DFT results

With PBE, we obtain for Pb₈SSe₄Te₃ (P3m1) a formation energy of -0.4 eV/atom.
With PBE, we obtain for Na2O (Pnma) (+3% uniaxial strain along [100], other dimensions held) (remark: doubtful) a hole mass (harmonic mean over directions) of 1.058 m_e.
With PBE, we obtain for Ti3PtSi4 (Pm) a volume of 15 Å³/atom.
With optB88-vdW, we obtain for MoReS2Se2 (P-6m2) a density of states within about 0.2 eV of the Fermi level of 0.389 states/eV per atom.
With AM05, we obtain for KLaTi₂O₆ (P4/mmm) (remark: doubtful) an electron effective mass of 0.60 m_e.
Calculations on Sn3Ge3Si2 (Pmm2) (+2% uniaxial strain along [010]) with GFN1-xTB (tight binding) yield a volume of 27 Å³/atom.
Calculations on ZrSi (zirconium monosilicide) (P6₃/mmc) (ε_biax = -1.6% in the (0001) plane) with LDA (remark: doubtful: the k-mesh, or the interpolation on it, may be too coarse) yield a density of states within about 0.2 eV of the Fermi level of 0.392 states/eV per atom and a mean Fermi velocity of 3.861 10⁵ m/s.
With LDA (VWN), we obtain for NbTa3 (P4/mmm) (on the lattice of NbMo3) a calculated band gap of 0.0 eV.
Calculations on Ba₂ZrTiO₆ (P4/mmm) (ε_biax = -1.5% in the (001) plane) with rigid-ion Morse (force field) yield a volume of 14 Å³/atom.
With PET-MAD-S 1.6 (machine-learned potential), we obtain for AlTaO4 (Pbcn) (-1% biaxial strain in the (010) plane) an energy relative to the unstrained cell of 2.904 meV/atom and a mean in-plane stress, positive in tension of -4.649 GPa.
With PBE, we obtain for TaSiGe₂ (P4̄m2) a density of 6.120 g/cm³, a mean distance to the nearest neighbour of 2.476 Å, a lattice constant a of 3.962 Å, a lattice constant c of 6.123 Å and a mean distance from the Ta site to its 4 nearest neighbours of 2.561 Å.
Calculations on VNbS₄ (Cmmm) (at a pressure of 8 GPa) with PBEsol yield a volume of 17 Å³/atom.